| compound | symmetry | system | functional | remark | result |
|---|---|---|---|---|---|
| the gas-phase oxygen transfer RhCp + N2O → RhOCp + N2 | - | - | transition-state theory with Eckart tunneling on PW6B95-D3(BJ)//ωB97X-D3(BJ) | the same calculation in ωB97M-V missed its lab check on rates; needs a change of spin, so may be far slower; overstated, as the saddle lies below the reactants | log10 of the triplet-channel high-pressure limiting rate coefficient in cm³ molecule⁻¹ s⁻¹ at 100 °C -10.2; log10 of the triplet-channel high-pressure limiting rate coefficient in cm³ molecule⁻¹ s⁻¹ at 200 °C -10.7; log10 of the triplet-channel high-pressure limiting rate coefficient in cm³ molecule⁻¹ s⁻¹ at 300 °C -11.0; log10 of the triplet-channel high-pressure limiting rate coefficient in cm³ molecule⁻¹ s⁻¹ at 400 °C -11.2 |
| surface reaction BHCl2_ads → BHCl_ads + Cl_ads on single-crystal Co(0001) | - | - | r2SCAN+rVV10//rev-vdW-DF2 | the same calculation in rev-vdW-DF2 missed its lab check | forward activation barrier from the adsorbed reactant 0.10 eV; apparent activation energy relative to the gas-phase reactant -1.79 eV |
| the aqueous cleavage of the Si-N bond of Si(OH)3-NHCH3 (a cluster model of SiCN) by acid hydrolysis with H3O⁺ | - | 3 further explicit waters, etchant at 1 mol/L, associative path | PBE0-D3(BJ)/SMD//B3LYP-D4 | this method missed its lab check; the change with temperature is unreliable; ωB97M-V's Si-N barriers are far below those from measured etch rates | log10 of the Eyring rate constant per bond (s⁻¹) at 80 °C and 1 M etchant 7.2; log10 of the Eyring rate constant per bond (s⁻¹) at 160 °C and 1 M etchant 7.9 |
| gas-phase reaction MgCp2 + H2O → MgCp(OH) + CpH | - | - | PBE0-D3(BJ) | - | size of the imaginary frequency along the reaction coordinate at the transition state 635 cm-1; RTS(O-H) for bond breaking 1.441 Å; RTS(Mg-C) for bond breaking 3.169 Å; forming C-H bond length in the transition state 1.255 Å; forming Mg-O bond length in the transition state 1.898 Å |
| amorphous indium-gallium oxide (1:1 In:Ga) | - | O atom (bonded to 2 In and 1 Ga; 3.04 Å from the defect) at interstitial H (charge +1; as a hydroxyl; nearest metals In at 2.7 Å, In at 2.7 Å, In at 2.7 Å, Ga at 3.0 Å and In at 3.3 Å) | HSE06 on r2SCAN geometries | such values missed their lab check; a learned potential made the glass | oxygen-17 quadrupolar coupling C_Q 6.11 MHz |
| zinc-blende InAs | F-43m | Si on As's site, in the growth that favours it most, with chemical potentials relative to the elements of 0 eV for Si and -0.72 eV for As | r2SCAN+rVV10 with HSE06 band edges | not checked against measurements | energy of formation for net charge +1 with the electron chemical potential at the VBM 1.91 eV; energy of formation for net charge -1 with the electron chemical potential at the VBM 1.30 eV; midgap formation energy 1.09 eV |
| hexagonal Re3N | #187 | - | RPBE + Boltzmann transport | the same calculation in r2SCAN missed its lab check | ρph along the a axis at 295 K 18.2 μΩ·cm; ρph along the c axis at 295 K 11.4 μΩ·cm; average electrical resistivity over crystal directions at 295 K, phonon scattering only 15.2 μΩ·cm |
| the reaction SiH4* + Cl* → SiH3* + HCl* on Si-terminated tetragonal WSi2(112) | - | - | RPBE//rev-vdW-DF2 | - | Ea relative to separately adsorbed reactants 1.68 eV |